According to r2SCAN+rVV10, HF-modified α-MoO3(010) (1.5 molecules/nm² adsorbed on the bare surface) (periodic surface cell, 1.29 nm² in area) (remark: from a provisional projection; the slab may be too thin) has a mean F-H ICOHP (added F bonded to 1 H) of -9.16 eV and a mean F-H bond order ICOBI (added F bonded to 1 H) of 0.64.

At the r2SCAN+rVV10 level, fluorinated (0001)-oriented α-phase Al2O3 with 15.3 bridging F nm⁻², loaded with 0.7 HF nm⁻² (periodic surface cell, 1.37 nm² in area) (remark: from a provisional projection) shows a mean F-H ICOHP (added F bonded to 1 H) of -9.79 eV and a mean F-H bond order ICOBI (added F bonded to 1 H) of 0.72.